Computed values

DFT-r2SCAN predicts that the (110) surface of MnCoB4 (Pmm2) (4.7 Å film) has a N(E) within ~0.2 eV of E_F of 0.443 states/eV per atom.

DFT (LDA) predicts that the (001) surface of HfVGe (I4/mmm) (7.2 Å film) has a N(E) within ~0.2 eV of E_F of 0.750 states/eV per atom.